Simulation summary

Compound	Space group	System	Theory	Remark	Valence band maximum below the vacuum level [eV]
InSbSeTe$_{2}$	No. 160	nanosheet, 1 layer	PBE+D3(BJ)	doubtful	4.78
Ga$_{2}$AlPAs$_{2}$(0 1 0)	No. 44	18.0 Å film	LDA	-	5.24
BiSc$_{3}$Se$_{2}$Te$_{4}$	-	nanosheet	revTPSS	doubtful	5.81
TiPtSiGe(1 0 0)	No. 31	3.7 Å film	PBE	-	4.14
ZrTiPt$_{2}$Si$_{2}$(1 0 0)	No. 31	3.8 Å film	r2SCAN	-	4.37
SnSiO$_{4}$(0 0 1)	No. 113	11.9 Å film	vdW-DF-cx	-	5.31
MgO	-	(001) film, about 8 Å thick, with Cd for the outermost Mg	HSE06@PBE	-	3.95
Cd$_{3}$SSe$_{2}$(1 1 0)	No. 36	12.7 Å film	PBE	-	5.86